{"compound": "pristine TiN(100)", "system": "reaction Ru(cymene)(chd) → Ru(cymene)* + chd* (Ru(cymene)(chd) = (1,3-cyclohexadiene)(p-cymene)ruthenium) at a full inhibitor layer of butanethiol (bound by BuSH → C4H9S* + ½ H2; 5.6 per nm²), less one molecule per cell,, A = 1.78 nm² per cell", "method": "rev-vdW-DF2//r2SCAN+rVV10", "remark": "not checked against measurements; from a constrained structure, not a true saddle; the reference layer relaxed to a lower form", "ETS relative to the separated reactants [eV]": 8.39, "surface reaction barrier starting from the adsorbed state [eV]": 9.00}
{"compound": "methylated amorphous SiO2 (a model of SiOCH), with 2.8 Si-CH3 and 1.4 OH per nm²", "system": "reaction Ru(tmm)(CO)3 → Ru(tmm)(CO)2* + CO (Ru(tmm)(CO)3 = tricarbonyl(trimethylenemethane)ruthenium) at a full inhibitor layer of bis(dimethylamino)dimethylsilane (bound by SiMe2(NMe2)2 + H* → SiC4H12N* + C2H7N; 0.7 per nm²), 1.45 nm² cell", "method": "r2SCAN+rVV10", "remark": "not checked against measurements; a spectator ligand has slipped on or left its metal; from a constrained structure, not a true saddle; one patch of a glass that a learned potential made; the constraint may raise the top; the slab may have a lower form; the true top may be higher", "ETS relative to the separated reactants [eV]": 1.87, "surface reaction barrier starting from the adsorbed state [eV]": 2.46, "ΔETS, inhibited minus uninhibited surface, each at its best site [eV]": 0.67}
{"compound": "OH-terminated amorphous HfO2 (6.7 OH nm⁻²)", "system": "reaction Hf(NMe2)4 → HfC8H24N4(H)* (in which the surface's O-H bond parts, with what it took from the surface in brackets; Hf(NMe2)4 = tetrakis(dimethylamido)hafnium) at a full inhibitor layer of benzotriazole (bound by benzotriazole + OH* → C6H4N3* + H2O; 4.2 per nm²), A = 1.19 nm² per cell", "method": "HSE06-D3(BJ)//r2SCAN+rVV10", "remark": "not checked against measurements; one patch of a glass that a learned potential made; the inhibitors move aside, over an unknown barrier", "ETS relative to the separated reactants [eV]": 1.69, "surface reaction barrier starting from the adsorbed state [eV]": 2.54}
{"compound": "bare Ir(111) slab", "system": "reaction Ru(EtCp)2 → C14H17Ru* + H* (by C-H scission; Ru(EtCp)2 = bis(ethylcyclopentadienyl)ruthenium), A = 1.02 nm² per cell", "method": "optB88-vdW//r2SCAN+rVV10", "remark": "r2SCAN+rVV10 missed its lab check on barriers; a higher saddle may lie on the way; crowded by its periodic images", "ETS relative to the separated reactants [eV]": -1.46}
{"compound": "amorphous WO3 slab with a surface OH density of 4.1 per nm², modeling the native oxide on tungsten", "system": "reaction MoCl5 → MoCl4* + Cl* at a full inhibitor layer of acetic acid (bound by AcOH + OH* → C2H3O2* + H2O; 3.4 per nm²), less one molecule per cell,, A = 1.46 nm² per cell", "method": "r2SCAN+rVV10", "remark": "not checked against measurements; a higher saddle may lie on the way; an unconfirmed saddle; one patch of a glass that a learned potential made", "ETS relative to the separated reactants [eV]": -0.61, "surface reaction barrier starting from the adsorbed state [eV]": 0.48, "ΔETS, inhibited minus uninhibited surface, each at its best site [eV]": 0.12}
{"compound": "bare W(110)", "system": "reaction Hf(MeCp)2Me2 → Hf(MeCp)Me2* + MeCp* (Hf(MeCp)2Me2 = dimethylbis(methylcyclopentadienyl)hafnium) at a full inhibitor layer of bis(dimethylamino)dimethylsilane (bound by SiMe2(NMe2)2 → SiC4H12N* + C2H6N*; 1.3 per nm²), 1.48 nm² cell", "method": "rev-vdW-DF2//r2SCAN+rVV10", "remark": "not checked against measurements; from a constrained structure, not a true saddle; the inhibitors move aside, over an unknown barrier", "ETS relative to the separated reactants [eV]": 4.33, "surface reaction barrier starting from the adsorbed state [eV]": 4.91}
{"compound": "native cobalt oxide, modelled as wurtzite CoO(0001) with 5.7 bridging OH/nm²", "system": "reaction Ru(tmm)(CO)3 → Ru(tmm)(CO)2* + CO (Ru(tmm)(CO)3 = tricarbonyl(trimethylenemethane)ruthenium) at a full inhibitor layer of ethanol (bound by EtOH + OH* → C2H5O* + H2O; 5.7 per nm²), A = 1.40 nm² per cell", "method": "r2SCAN+rVV10", "remark": "not checked against measurements; from a constrained structure, not a true saddle; the inhibitors move aside, over an unknown barrier", "ETS relative to the separated reactants [eV]": 4.17, "surface reaction barrier starting from the adsorbed state [eV]": 4.55, "ΔETS, inhibited minus uninhibited surface, each at its best site [eV]": 3.47}
{"compound": "bare Cu(111) slab", "system": "reaction HfCp(NMe2)3 → Hf(C5H5)(NMe2)2* + NMe2* (HfCp(NMe2)3 = (cyclopentadienyl)tris(dimethylamido)hafnium) at a full inhibitor layer of butanoic acid (bound by nPrCOOH → C4H7O2* + ½ H2; 6.1 per nm²), A = 1.48 nm² per cell", "method": "r2SCAN+rVV10", "remark": "not checked against measurements; a structure isn't fully relaxed; a surface atom is drawn up, over an unknown barrier; from a constrained structure, not a true saddle; its electronic state is in doubt", "ETS relative to the separated reactants [eV]": 3.26, "surface reaction barrier starting from the adsorbed state [eV]": 3.81, "ΔETS, inhibited minus uninhibited surface, each at its best site [eV]": 4.03}